Simulation summary

At the DFT-LDA level, Ba₄InSb₄Tl₃ (#8) (remark: doubtful: it includes the strain energy of another functional's geometry) shows an enthalpy of mixing ΔH_mix from the P63mc end members BaTlSb and BaInSb of 1.091 meV/atom.